Computed values

Task: estimate the hybrid DFT (HSE06) result for a neutral vacant Sr site (site 2 of 2) in Sr₈Sb₅Te (I-4) (supercell of 28 atoms).
Answer: density of states N(E) averaged over approximately E_F ± 0.4 eV 0.532 states/eV per atom

Q: What does DFT (r2SCAN) give for Mg6In2N (Fm-3m)?
A: The unit-cell parameter a is 8.835 angstrom, the density ρ is 3.751 g/cc, the average nearest-neighbor distance is 2.370 angstrom and the separation of the closest pair of atoms is 2.155 angstrom.